| crystal | case | method | remark | result |
|---|---|---|---|---|
| tetragonal P4mm BaTiO<sub>3</sub>(001) ferroelectric capacitor with Fe(001) electrodes under short-circuit boundary conditions | 16 cation planes thick, ending in TiO2 below and BaO above, bcc Fe strained to fit the film, abrupt single-domain model, polarized away from the top interface | r2SCAN+rVV10 | not checked against measurements; carriers spilled into the film in r2SCAN+rVV10, so barriers and fields reflect a pinned band edge, not the interface | out-of-plane zero-field polarization of the structure at the film center 32.2 μC/cm2; electric displacement field (D) at the film midplane 32.3 μC/cm2 |
| FE KNbO<sub>3</sub> (tetragonal, P4mm, (001) orientation) between the Rh-terminated faces of two RhAl(001) electrodes shorted together | 16 cation planes thick, ending in NbO2 below and KO above, CsCl-type RhAl strained to fit the film, abrupt single-domain model, polarized toward the top interface, reached by spontaneous reversal from the opposite polarity | r2SCAN+rVV10 | not checked against measurements; the electrode is strained by up to 5.6%; carriers spilled into the film in r2SCAN+rVV10, so barriers and fields reflect a pinned band edge, not the interface | out-of-plane zero-field polarization of the structure at the film center 35.4 μC/cm2 |
| shorted capacitor of monoclinic (P21/c) ZrO2 (001) between Ni(001) electrodes | 8 cation planes, film clamped to the polar phase's lattice, twofold axis a along the polar phase's long axis, fcc Ni strained to the film, abrupt single-domain model | r2SCAN+rVV10 | not checked against measurements | normal component of the zero-field polarization for the geometry of the film's central layers, measured from centrosymmetric cubic fluorite 0.0 μC/cm2; electric displacement field (D) at the film midplane 0.0 μC/cm2; relative change in out-of-plane lattice spacing from bulk to film center at the same in-plane lattice 0.3 % |
| w-AlN(0001) capacitor (Pt(111) electrodes, shorted, V = 0) | 8 cation planes thick, fcc Pt strained to fit the film, abrupt single-domain model, with 1 N added for each outermost cation at its top interface, polarized away from the top interface | r2SCAN+rVV10 | not checked against measurements; an electrode reconstructed | polarization along the film normal for the mid-film geometry at zero electric field, with respect to the layered hexagonal structure 133.8 μC/cm2; electric displacement field (D) at the film midplane 132.5 μC/cm2; relative change in out-of-plane lattice spacing from bulk to film center at the same in-plane lattice -0.1 % |